a Ga dangling bond (backed by two As and one O) near the interface of Al2O3 on Ga-terminated GaAs(001), 0.5 Å into the GaAs from interface 2, the lower cation-terminated (001) face of GaAs against Al2O3, total charge +1, reaction: Ga-H + H in a bond of the channel → bare Ga + H2
functional: r2SCAN meta-GGA
remark: one path at one site in one model; the bonds that change differ from those named; the reactants have a lower arrangement; not checked against measurements
energy of the initial state relative to the neutral dangling bond alone, H2 in the gas and a hole at the valence edge of GaAs: -0.06 eV